{"compound": "the reaction CH3C(C)C(C)CH2* + O* → CH2C(C)C(C)CH2* + OH* on Ru(0001)", "method": "harmonic transition-state theory on RPBE//rev-vdW-DF2", "log10 of the forward rate constant in s⁻¹ at 200 °C, per site at unit coverages": -4.0, "log10 of the forward rate constant in s⁻¹ at 300 °C, per site at unit coverages": -1.1, "log10 of the forward rate constant in s⁻¹ at 400 °C, per site at unit coverages": 1.0, "log10 of the reverse reaction rate per site in s⁻¹ at unit coverages and 300 °C": 6.7}
{"compound": "gaseous Co(MeCp)2⁺", "system": "singlet, cation of: bis(methylcyclopentadienyl)cobalt", "method": "ωB97X-D3(BJ)", "zero-point energy [eV]": 6.237}
{"compound": "HCOOH on a Si(100)-(2×1) slab whose dimers each hold one NH2 and one H, with all NH2 on the same side of the row", "system": "coverage 0.85 per nm², intact", "method": "HSE06-D3//r2SCAN+rVV10", "remark": "not checked against measurements; at best metastable, as a reacted form is lower in r2SCAN+rVV10", "adsorbate binding energy E_b (more negative = stronger binding) [eV]": -0.67}
{"compound": "gaseous InF3(OMe2)⁻", "system": "doublet, in loosely held pieces, anion of: (dimethyl ether)trifluoroindium", "method": "ωB97X-D3(BJ)", "zero-point energy [eV]": 2.331}
{"compound": "Al2O3 layer on the (0001) surface of Al0.25Ga0.75N", "system": "O atom (bonded to 4 Al at 1.83 to 2.01 Å; 2.2 Å from the defect's centre; 2.6 Å into the amorphous Al2O3 from the interface at the Ga face (0001) of Al0.25Ga0.75N) at an O vacancy (charge +2; 0.8 Å into the amorphous Al2O3 from the interface at the Ga face (0001) of Al0.25Ga0.75N) in a stack", "method": "HSE06 ΔSCF", "remark": "atoms' shifts narrowly missed their lab check; one small model of the interface; the glass has partly ordered", "O 1s core-level shift with respect to the mean binding energy in the interior of a-Al2O3 without the defect [eV]": 2.07}
{"compound": "gaseous MoCp(CO)2(NO)⁺", "system": "doublet, cation of: dicarbonyl(cyclopentadienyl)(nitrosyl)molybdenum", "method": "ωB97X-D3(BJ)", "zero-point energy [eV]": 3.001}
{"compound": "Ruddlesden-Popper phase Sr3Ti2O7", "system": "stress-free", "method": "DFT (LDA)", "remark": "not checked against measurements", "energy relative to 2 perovskite SrTiO3 + 1 rock-salt SrO [meV per formula unit]": -231.1}
{"compound": "Ge-doped tetragonal ZrO2 (P42/nmc) with 6.25% of the cation sites substituted", "system": "clamped to the polar phase's (111) plane at +3% biaxial strain, in its own lowest orientation, one quasi-random Zr30Ge2O64 cell", "method": "r2SCAN+rVV10", "remark": "not checked against measurements; the tetragonal cell is distorted, and is tetragonal only on average", "average high-frequency dielectric constant ε_∞": 4.96}
{"compound": "cubic Nb", "space_group": "Im-3m, No. 229", "system": "P at an interstitial site (P_i)", "method": "DFT-r2SCAN", "point-defect relaxation volume from a 216-site supercell calculation [Å3]": 20.6, "distance from the point-defect atom to the closest niobium atom [angstrom]": 2.30, "Bader charge of the P defect atom [e]": -1.64}
{"compound": "gaseous RuMe(CO)2⁺", "system": "cation of: dicarbonyl(methyl)ruthenium", "method": "ωB97M-V//ωB97X-D3(BJ)", "multiplicity of the electronic ground state": 1}
{"compound": "bcc Mo bicrystal containing interstitial O at an asymmetric Σ75 boundary, (3 -4 0)∥(2 -11 10), misoriented by 52.2°", "system": "site ranked 2 of 142 from the most stable by a learned potential, 0.67 solute atoms per nm²", "method": "DFT-r2SCAN", "remark": "not checked against measurements", "ΔE_seg (reference: solute at its most stable site in bulk Mo, negative = favourable) [eV]": -2.61}
{"compound": "Hf(OH)3-OHf(OH)3 in water", "system": "before any attack on the bond shown by the dash", "method": "B3LYP-D4/C-PCM", "distance between the central Hf and the leaving O [angstrom]": 1.968}